First-principles data

Calculations on C8H8Cl2CuN4O8 in C2/c with r2SCAN+rVV10 yield an absolute value of eQV_zz/h at the chlorine nucleus of 2.46 MHz and a highest NQR transition frequency for Cl of 1.26 MHz. With r²SCAN, we obtain for NiAuBi2 in P-3m1 an absolute value of eQV_zz/h at the bismuth nucleus of 49.8 MHz and a highest NQR transition frequency for Bi of 8.30 MHz. Calculations on LiAl(CN2)2 in Pbcn with r²SCAN yield an absolute value of eQV_zz/h at the aluminum nucleus of 0.918 MHz, a highest NQR transition frequency for Al of 0.252 MHz, a C-site V_zz of -4.28 ×10²¹ V/m² and a carbon electric field gradient (EFG) asymmetry parameter of 0.02. With r²SCAN, we obtain for LaMgAg2Al2 in P-3m1 an absolute value of eQV_zz/h at the magnesium nucleus of 0.743 MHz, a highest NQR transition frequency for Mg of 0.223 MHz, an Ag-site V_zz of 2.49 ×10²¹ V/m², a silver electric field gradient (EFG) asymmetry parameter of 0.00, an Al-site V_zz of 1.32 ×10²¹ V/m² and an aluminum electric field gradient (EFG) asymmetry parameter of 0.00.